First-principles data

At the r2SCAN+rVV10 level, a short-circuited Ru(0001)/wurtzite Al0.67Sc0.33N(0001)/Ru(0001) capacitor (8 cation planes thick, ordered alloy with zigzag chains of the rarer cation, hcp Ru strained to fit the film, abrupt single-domain model, with 1/3 N removed for each outermost cation at its top interface, polarized toward the top interface, at the interface that the polarization points away from) (remark: not checked against measurements) shows an area-normalised count of contacts from film nitrogen to electrode ruthenium of 16.9 per nm², a minimum distance between N in the film and Ru in the electrode of 2.07 Å, an avg. contact length, film N to electrode Ru of 2.31 Å, an area-normalised count of contacts from film scandium to electrode ruthenium of 13.3 per nm², a minimum distance between Sc in the film and Ru in the electrode of 2.68 Å and an avg. contact length, film Sc to electrode Ru of 3.12 Å.

According to r2SCAN+rVV10, a short-circuited Mo(110)/wurtzite Al0.67Sc0.33N(0001)/Mo(110) capacitor (8 cation planes thick, ordered alloy with zigzag chains of the rarer cation, bcc Mo strained to fit the film, abrupt single-domain model, with Ru in place of the metal of the electrode's first plane at its top interface, polarized away from the top interface, at the interface that the polarization points away from) (remark: not checked against measurements; an electrode reconstructed) has an area-normalised count of contacts from film nitrogen to electrode ruthenium of 15.7 per nm², a minimum distance between N in the film and Ru in the electrode of 2.09 Å, an avg. contact length, film N to electrode Ru of 2.24 Å, an area-normalised count of contacts from film scandium to electrode ruthenium of 13.3 per nm², a minimum distance between Sc in the film and Ru in the electrode of 2.71 Å and an avg. contact length, film Sc to electrode Ru of 3.14 Å.